Simulation summary

CaSb3 [C2/m], neutral Ca vacancy, 32-atom cell, Sb-rich by r2SCAN+D3(BJ)-ATM (remark: doubtful: it includes the strain energy of another functional's geometry) -> E_f 1.22 eV